* In4Al2Sb3As3 (P-4m2): PBEsol E_f -0.1 eV/atom
* Ta5Al6 (Cmmm, No. 65): r2SCAN E_f -0.2 eV/atom
* ordered Hg0.5Mg0.5S0.75Te0.25 (Cm, No. 8): LDA (remark: doubtful: it includes the strain energy of another functional's geometry) E_f -0.8 eV/atom
* PbGe2SSe2 (Imm2, No. 44): PBEsol E_f -0.3 eV/atom
* PtAuSb2 (P-3m1, No. 164): WC E_f -0.3 eV/atom
* ordered Ga0.625Al0.375Te0.375Se0.625 (P3m1, No. 156): vdW-DF3-opt2 (remark: doubtful: it includes the strain energy of another functional's geometry) E_f -0.5 eV/atom
* BaTeF6 (C2): PBEsol E_f -2.8 eV/atom
* CuIrNi2Al4 (Pmm2, No. 25): MACE-MPA-0 (machine-learned potential) E_f -0.6 eV/atom